DFT results

| compound | space group | system | functional | remark | result |
|---|---|---|---|---|---|
| scandium arsenide (ScAs) | Fm-3m, cubic | on the lattice of HoAs | PBE | - | average DOS within approximately ±0.2 eV of the Fermi level 0.135 states/eV per atom |
| Hf2Pd intermetallic | I4/mmm, tetragonal | - | r2SCAN | - | average DOS within approximately ±0.2 eV of the Fermi level 0.579 states/eV per atom; mean carrier speed at the Fermi energy 5.012 10⁵ m/s |
| Ag2Cu3Al3 intermetallic | P-6m2, hexagonal | - | PBEsol | - | average DOS within approximately ±0.2 eV of the Fermi level 0.257 states/eV per atom |
| TiWCSi | R3m, rhombohedral | - | LAK | - | average DOS within approximately ±0.2 eV of the Fermi level 0.688 states/eV per atom; mean carrier speed at the Fermi energy 3.971 10⁵ m/s |
| lead cadmium sulfide PbCdS2 | P4/mmm, tetragonal | on the lattice of SnCdS2 | LDA (VWN) | - | average DOS within approximately ±0.2 eV of the Fermi level 0.148 states/eV per atom |
| praseodymium iron gallium antimonide PrFe2GaSb | I4mm, tetragonal | - | LDA | doubtful | average DOS within approximately ±0.2 eV of the Fermi level 0.998 states/eV per atom |
| B2 HfPt | - | - | WC | - | average DOS within approximately ±0.2 eV of the Fermi level 0.779 states/eV per atom; mean carrier speed at the Fermi energy 6.473 10⁵ m/s |
| Pd3Ni3GeSi2 | P-6, hexagonal | - | PBEsol | - | average DOS within approximately ±0.2 eV of the Fermi level 0.271 states/eV per atom |
| AlBAsSb | R3m, rhombohedral | +1.5% biaxial strain in the (0001) plane | PW91 | - | average DOS within approximately ±0.2 eV of the Fermi level 0.131 states/eV per atom |
| manganese cobalt boride MnCoB8 | P2/m, monoclinic | - | PW91 | - | average DOS within approximately ±0.2 eV of the Fermi level 0.357 states/eV per atom; electron spin polarization in an energy window around EF -4.65 %; highest spin moment of any atom 0.584 μB |
| WMo3 intermetallic | Cmmm, orthorhombic | -4.5% uniaxial strain along [010], other dimensions held | PBEsol | - | average DOS within approximately ±0.2 eV of the Fermi level 0.603 states/eV per atom; mean carrier speed at the Fermi energy 7.496 10⁵ m/s; stress along the uniaxial loading direction (positive for tension) -23.24 GPa |
| L10 TiGa | P4/mmm | - | LDA | - | average DOS within approximately ±0.2 eV of the Fermi level 0.739 states/eV per atom; mean carrier speed at the Fermi energy 4.067 10⁵ m/s |
| IrPtSi2 | Pmn21 | -2.25% uniaxial strain along [010], other dimensions held | r2SCAN | - | average DOS within approximately ±0.2 eV of the Fermi level 0.119 states/eV per atom |
| strontium hafnium manganese oxide Sr2HfMnO6 | P4/mmm, tetragonal | +1.5% uniaxial strain along [100] | PBE | not the ground state; doubtful | average DOS within approximately ±0.2 eV of the Fermi level 0.164 states/eV per atom; electron spin polarization in an energy window around EF 81.46 % |
| hafnium niobium selenide HfNbSe4 | R-3m, rhombohedral | at 6 GPa | LDA | - | average DOS within approximately ±0.2 eV of the Fermi level 0.698 states/eV per atom |
| platinum telluride PtTe | P63mc, hexagonal | - | PBEsol | - | average DOS within approximately ±0.2 eV of the Fermi level 0.778 states/eV per atom; mean carrier speed at the Fermi energy 5.670 10⁵ m/s; ΔE (vs. R-3m phase) 315.3 meV/atom |